Compound	Space group	Method	Result
ZnIn2GeO6	R3	r2SCAN meta-GGA	nearest-neighbour Ge–O distance 1.87 Å; nearest-neighbour Zn–O distance 1.99 Å; nearest-neighbour In–O distance 2.11 Å
Cu6MgOF11	P1, #1	r2SCAN meta-GGA	atomic volume 11.8 A^3/atom
intermetallic Sr2Mg17	R-3m, #166	r2SCAN meta-GGA	ω_p 3.95 eV; rms band velocity at the Fermi level 5.67 ×10⁵ m/s; figure of merit ρ_0λ 19.0 ×10⁻¹⁶ Ω m²; minimum plasma frequency 3.87 eV; plasma frequency along the direction where it is highest 4.11 eV; ρλ along the most favorable axis 17.6 ×10⁻¹⁶ Ω m²
intermetallic Ni2PtZn4	I4/mmm, #139	r2SCAN meta-GGA	real relative permittivity (n² − k²) at 633 nm -12; imaginary part of the dielectric function at 633 nm 14
C2H10F10N2Np2	C2/c, #15	r²SCAN+rVV10 shifted to the HSE06 gap	refractive index in the long-wavelength limit 1.59; high-frequency dielectric constant 2.53; index of refraction at 589 nm 1.61; optical anisotropy Δn in the long-wavelength limit 0.009; optical birefringence at 589 nm 0.012; Abbe number V_d 57
LiSeF5	Cc, #9	HSE06 hybrid DFT	theoretical electronic band gap 7.16 eV
calcium platinum aluminum germanide Ca3PtAl3Ge2	P-62m, #189	r2SCAN meta-GGA	Ge 4p orbital occupancy per atom 3.6; DOS-weighted average of E − E_F over occupied Ge 4p states -1.90 eV
barium neodymium protactinium oxide Ba2NdPaO6	Fm-3m, #225	r2SCAN meta-GGA	energy separation between the two highest valence bands 0.00 eV
congolite (Fe3B7O13Cl)	-	r²SCAN+U	hydrostatic pressure coefficient of the energy gap -5.2 meV/GPa; theoretical band gap volume deformation potential 0.76 eV; theoretical derivative of the smallest direct gap with respect to ln V 0.90 eV; relative change in magnetic moment per unit volumetric strain, (dM/M)/(dV/V) 0.02; modulus of hydrostatic compression 145 GPa
copper nickel tin selenide Cu2NiSnSe4	P1, #1	r2SCAN meta-GGA	VB1–VB2 splitting in the spin channel of the VBM 0.03 eV
calcium titanium oxide CaTi2O4	I41/a, #88	r²SCAN+U	Néel temperature T_N 21 K; T_MF 75 K; Weiss temperature -73 K; spin-wave bandwidth 40 meV; maximum magnon velocity 13 km/s; lowest spin-wave speed c_min 5.0 km/s
AgBePO4	I-4, #82	r2SCAN meta-GGA	Ag 4d orbital occupancy per atom 9.9; centre of gravity of the occupied Ag 4d states with respect to the top of the valence band -1.23 eV; P 3p orbital occupancy per atom 1.1; centre of gravity of the occupied P 3p states with respect to the top of the valence band -6.42 eV; O 2p orbital occupancy per atom 5.0; centre of gravity of the occupied O 2p states with respect to the top of the valence band -3.98 eV
barium indium germanide Ba3In2Ge2	Immm, #71	r2SCAN meta-GGA	zz component of the In electric-field-gradient tensor in its principal axis system -2.49 ×10²¹ V/m²; In-site field-gradient asymmetry parameter 0.48; magnitude of C_Q(In) 46.4 MHz; highest In NQR frequency 7.59 MHz; zz component of the Ge electric-field-gradient tensor in its principal axis system -5.62 ×10²¹ V/m²; Ge-site field-gradient asymmetry parameter 0.60
SnN2S2	C2/m, #12	r²SCAN+rVV10	stiffness coefficient c46 -1.7 GPa
potassium copper scandium sulfide KCuScS3	P21/m, #11	r2SCAN meta-GGA	atomic volume 22.7 A^3/atom
intermetallic Ti2Mn3Fe	R-3m, #166	r2SCAN meta-GGA	formation energy per atom -0.10 eV atom⁻¹
intermetallic LiMoOsAl	F-43m, #216	r2SCAN meta-GGA	atomic volume 13.8 A^3/atom
BaVAs2O8	P21/c, #14	r²SCAN+U	magnitude of C_Q(V) 9.79 MHz; highest V NQR frequency 2.09 MHz
barium titanium nitride Ba4TiN4	P-1, #2	r2SCAN meta-GGA	stiffness coefficient c24 5.5 GPa; stiffness coefficient c25 17.8 GPa; stiffness coefficient c26 7.7 GPa; stiffness coefficient c34 -13.7 GPa; stiffness coefficient c35 -3.1 GPa; stiffness coefficient c36 9.2 GPa
SmIr2Si2	I4/mmm	r2SCAN meta-GGA	shear modulus G 115 GPa; modulus of elasticity 285 GPa; negative ratio of transverse to axial strain 0.24; ρ_calc 11.7 g cm⁻³; modulus of hydrostatic compression 178 GPa; A_U 0.18
defect chalcopyrite HgGa2Se4	-	r²SCAN+rVV10 shifted to the HSE06 gap	theoretical absorption onset relative to the band gap 0.04 eV; direct-transition absorption onset at α = 10 × 10⁴ cm⁻¹ 2.94 eV; direct optical absorption coefficient α at λ = 589 nm 2.4 per μm; ideal solar conversion efficiency of a 0.5 micron thick PV cell without phonon-assisted absorption 23.0 %
K2MoH7	C2/c	r2SCAN meta-GGA	bulk elastic modulus 40 GPa
intermetallic CaNi2Ga5	Immm, #71	r2SCAN meta-GGA	formation energy per atom -0.45 eV atom⁻¹
mercury titanium iodide HgTiI3	P-6c2, #188	r²SCAN+U+rVV10	theoretical smallest direct gap 0.78 eV; theoretical band gap with SOC 0.62 eV
intermetallic BaSr3Ca9	Cc, #9	r2SCAN meta-GGA	average Bader volume of Ba 44.5 Å³; average Bader volume of Sr 37.2 Å³; average Bader volume of Ca 52.1 Å³
strontium zinc tin sulfide Sr2ZnSnS5	Cmc21, #36	HSE06 hybrid DFT	theoretical electronic band gap 1.49 eV
Ge2IBr3	C2/m	r²SCAN+rVV10	zz component of the I electric-field-gradient tensor in its principal axis system -17.7 ×10²¹ V/m²; I-site field-gradient asymmetry parameter 0.08; magnitude of C_Q(I) 294 MHz; highest I NQR frequency 88.0 MHz
K3Mn2I2Cl5	I4/mmm, #139	r²SCAN+U+rVV10	effective mass of electrons in the (001) plane 1.3 mₑ
Na4ZrMo4O16	I41/a	r²SCAN shifted to the HSE06 gap	direct-transition absorption onset at α = 1 × 10⁴ cm⁻¹ 5.18 eV; theoretical absorption onset relative to the band gap 0.07 eV; direct-transition absorption onset at α = 10 × 10⁴ cm⁻¹ 5.33 eV; direct optical absorption coefficient α at λ = 589 nm 0.00 per μm; ideal solar conversion efficiency of a 0.5 micron thick PV cell without phonon-assisted absorption 0.0 %
C10H22Cl2N2O4	P-1, #2	r²SCAN+rVV10	ratio of bulk modulus to shear modulus 3.11; longitudinal elastic wave velocity (v_l) 3.63 km/s; shear wave velocity 1.72 km/s; mean sound velocity v_m 1.93 km/s; Debye temperature T_D 276 K; minimum lattice thermal conductivity 0.90 W/(m·K)
Ti4C2SbAs	P-6m2, #187	r2SCAN meta-GGA	λ at the reflectance dip 470 nm; R_min at the reflectivity dip 38 %
Ra2MgPoO6	Fm-3m, #225	r2SCAN meta-GGA	formation energy per atom -2.20 eV atom⁻¹